{"formula": "(0001) intrinsic I2 fault in a disordered hcp Ru0.667W0.333 solid solution", "case": "without segregation", "xc": "RPBE on r2SCAN geometries", "remark": "the same calculation in r2SCAN missed its lab check", "stacking fault energy [mJ/m²]": 265}